DFT results

According to rev-vdW-DF2, SnTaVS₆ (P-31m) (remark: not the ground state) has a density of states within about 0.4 eV of the Fermi energy of 0.469 states/eV per atom, a spin polarisation near the Fermi level of 41.36 %, a maximum spin magnetic moment on a single atom of 0.705 μ_B and an energy per atom referenced to the P312 atomic arrangement of 11.63 meV/atom. According to DFT-LDA, Sc8FeCu2 (C2/m) has a density of states within about 0.4 eV of the Fermi energy of 0.869 states/eV per atom. According to HSE06 hybrid DFT, MgSn2HgSe4 (P2/m) has a density of states within about 0.4 eV of the Fermi energy of 0.160 states/eV per atom. At the r2SCAN meta-GGA level, SrPdIn₃Ga (Cm) (under uniaxial strain of -1.5% in the [010] direction, other dimensions fixed) shows a density of states within about 0.4 eV of the Fermi energy of 0.362 states/eV per atom. At the DFT (PBEsol) level, NaLuTe₂ (P-6m2) shows a density of states within about 0.4 eV of the Fermi energy of 0.397 states/eV per atom and an energy per atom referenced to the P63/mmc atomic arrangement of 238.1 meV/atom. At the rSCAN level, Pd₃Te₈ (R-3) (under uniaxial strain of +1.6% in the [0001] direction) shows a density of states within about 0.4 eV of the Fermi energy of 0.513 states/eV per atom. According to HSE06 hybrid DFT, PuPt₃ (P4/mmm) (remark: not the ground state) has a density of states within about 0.4 eV of the Fermi energy of 0.598 states/eV per atom and a maximum spin magnetic moment on a single atom of 4.198 μ_B. At the DFT-LDA level, W₂Re₂S₇Se (P3m1) (at 2 GPa) shows a density of states within about 0.4 eV of the Fermi energy of 0.479 states/eV per atom. At the DFT (PBEsol) level, Pt₇Co (I4/mmm) (using the Rh₇Co cell parameters) shows a density of states within about 0.4 eV of the Fermi energy of 1.326 states/eV per atom and a maximum spin magnetic moment on a single atom of 1.839 μ_B. At the r2SCAN+SOC level, Sb3Se4 (P63/m) shows a density of states within about 0.4 eV of the Fermi energy of 0.426 states/eV per atom. According to SOGGA, Ag₃BiSe₄ (Amm2) has a density of states within about 0.4 eV of the Fermi energy of 0.559 states/eV per atom. At the HSEsol level, Pd12In3Sn (P4/mmm) shows a density of states within about 0.4 eV of the Fermi energy of 0.487 states/eV per atom. According to DFT (PBEsol), Nb4Mo2Co7 (R3m) (+3.6% biaxial strain in the (0001) plane) has a density of states within about 0.4 eV of the Fermi energy of 1.264 states/eV per atom, a spin polarisation near the Fermi level of -8.69 %, a maximum spin magnetic moment on a single atom of 1.321 μ_B, a strain energy E_s of 43.40 meV/atom and an average in-plane stress (σ_xx + σ_yy)/2 (tensile > 0) of 14.43 GPa. According to DFT-LDA, Zr₃Bi₂Sb (Cmcm) has a density of states within about 0.4 eV of the Fermi energy of 0.657 states/eV per atom. At the PBEsol+SOC level, Am (I4/mmm) shows a density of states within about 0.4 eV of the Fermi energy of 2.382 states/eV per atom, a maximum spin magnetic moment on a single atom of 5.663 μ_B and a maximum absolute site-resolved orbital moment m_orb of 0.627 μ_B. At the optB88-vdW level, NbW₃S₇Se (P3m1) ((0001) in-plane biaxial strain of +1.5%, no out-of-plane cell relaxation) shows a density of states within about 0.4 eV of the Fermi energy of 0.211 states/eV per atom. At the r2SCAN meta-GGA level, Nb₂V₆SiGe₃ (C2) (using the Hf₂V₆SiGe₃ cell parameters) shows a density of states within about 0.4 eV of the Fermi energy of 0.897 states/eV per atom. According to DFT (PBEsol), YCrGa₅ (P4/mmm) ((110)-layered antiferromagnetic order) has a density of states within about 0.4 eV of the Fermi energy of 0.635 states/eV per atom, a maximum spin magnetic moment on a single atom of 1.715 μ_B and an energy difference ΔE relative to the ferromagnetically initialised solution of 217.2 meV per Cr atom. At the HSE06 hybrid DFT level, FeCoMn (Pnma) shows a density of states within about 0.4 eV of the Fermi energy of 0.625 states/eV per atom. According to r2SCAN meta-GGA, RhCoAl₂ (Pm-3m) has a density of states within about 0.4 eV of the Fermi energy of 0.265 states/eV per atom, a spin polarisation near the Fermi level of 39.63 % and a maximum spin magnetic moment on a single atom of 0.740 μ_B. At the r2SCAN+rVV10 level, SnW₂S₈ (P-3m1) shows a density of states within about 0.4 eV of the Fermi energy of 0.404 states/eV per atom. At the DFT-LDA level, MnZn₆ (Cmmm) shows a density of states within about 0.4 eV of the Fermi energy of 0.506 states/eV per atom, a spin polarisation near the Fermi level of -33.43 % and a maximum spin magnetic moment on a single atom of 2.582 μ_B. At the HSEsol level, LiNbIrAl (P-42m) (+1.6% biaxial strain in the (100) plane) shows a density of states within about 0.4 eV of the Fermi energy of 0.137 states/eV per atom, a strain energy E_s of 6.436 meV/atom and an average in-plane stress (σ_xx + σ_yy)/2 (tensile > 0) of 4.441 GPa. According to DFT (PBEsol), T′-type La326 (at 2 GPa) has a density of states within about 0.4 eV of the Fermi energy of 0.485 states/eV per atom. At the HSE06 hybrid DFT level, Al₆AsS₄ (Cmcm) shows a density of states within about 0.4 eV of the Fermi energy of 0.175 states/eV per atom. According to optB88-vdW, MoPtGe (Pnma) has a density of states within about 0.4 eV of the Fermi energy of 0.742 states/eV per atom. According to r2SCAN meta-GGA, Zr₂PtNiSi₄ (Cmc2₁) (+0.75% equibiaxial strain in (001)) has a density of states within about 0.4 eV of the Fermi energy of 0.462 states/eV per atom, a strain energy E_s of 1.233 meV/atom and an average in-plane stress (σ_xx + σ_yy)/2 (tensile > 0) of 1.703 GPa. At the HSE06 hybrid DFT level, NbRu4Al3 (Cmmm) shows a density of states within about 0.4 eV of the Fermi energy of 0.275 states/eV per atom. According to r2SCAN+rVV10, Zn₅MnPt₆ (Immm) (remark: not the ground state) has a density of states within about 0.4 eV of the Fermi energy of 0.230 states/eV per atom, a spin polarisation near the Fermi level of -2.16 % and a maximum spin magnetic moment on a single atom of 4.144 μ_B. At the mBEEF level, RuInO₄ (P2₁/c) (+3% equibiaxial strain in (001)) (remark: doubtful: the average over energy may be far from the value at the Fermi level itself, and can even change the other way) shows a density of states within about 0.4 eV of the Fermi energy of 0.202 states/eV per atom. At the BEEF-vdW level, Y₂ScNi₉ (R-3m) (at 1.5 GPa) shows a density of states within about 0.4 eV of the Fermi energy of 0.969 states/eV per atom, a spin polarisation near the Fermi level of -5.64 % and a maximum spin magnetic moment on a single atom of 0.072 μ_B. According to BEEF-vdW, Re3Al5 (Cmmm) (on the lattice of Mn3Al5) has a density of states within about 0.4 eV of the Fermi energy of 0.729 states/eV per atom.